Calculated properties

diindium selenide (In$_2$Se) (No. 164)
functional: r²SCAN+rVV10
reflectance at 450 nm: 60 %
reflectance at 550 nm: 62 %
reflectance at 633 nm: 53 %
reflectance at 650 nm: 52 %

Co$_7$Ir$_3$ (No. 38)
functional: r²SCAN
Co 3d orbital occupancy per atom: 7.7
Co 3d-band center vs. E$_F$ (occupied states): -2.97 eV
Ir 5d orbital occupancy per atom: 8.0
Ir 5d-band center vs. E$_F$ (occupied states): -3.65 eV

Sr$_3$BiV$_3$O$_{12}$ (No. 12)
functional: r²SCAN shifted to the HSE06 gap
zero-frequency electronic refractive index: 2.07
electronic part of the relative permittivity (ε$_{el}$): 4.29
refractive index at a wavelength of 589 nm: 2.13
double refraction at long wavelengths: 0.048
birefringence at a wavelength of 589 nm: 0.045
Abbe number: 24

Ba2NiIrSi2 (P-4m2)
functional: r²SCAN+rVV10
remark: metallic, and in good metals electrons carry most of the heat
B/G: 1.81
longitudinal speed of sound: 2.99 km s⁻¹
transverse sound velocity: 1.69 km s⁻¹
average elastic wave velocity v$_m$: 1.87 km s⁻¹
characteristic Debye temperature Θ: 187 K
minimum lattice thermal conductivity κ$_{min}$: 0.40 W m⁻¹ K⁻¹

NiSn2Te2F2 (P-4m2)
functional: r²SCAN
interband part of Im ε(ω) at a photon energy of 3 eV: 11
interband part of Im ε(ω) at a photon energy of 5 eV: 7.6

Na$_2$SnGeCl$_6$ (No. 146)
functional: HSE
calculated band gap: 4.4 eV

Mn$_3$RhAs$_4$ (No. 10)
functional: r²SCAN
elastic stiffness constant C$_{46}$: 7.1 GPa

Ta$_3$CSb (No. 63)
functional: r²SCAN
CIELAB lightness L*: 76
colour parameter a*: 1
yellowness (b*): 1
C*: 2